First-principles data

## an O vacancy holding one H in amorphous InGaZnO4, charge -1, with H bonded to Ga at 1.65 Å, In at 2.09 Å, and 2.52 Å from the nearest O
DFT (r2SCAN) results
remark: a learned potential made the glass; this method's wavenumbers just missed their lab check
highest hydrogen mode frequency, harmonic: 1625 cm^-1
net atomic charge of H from Bader analysis: -0.49 e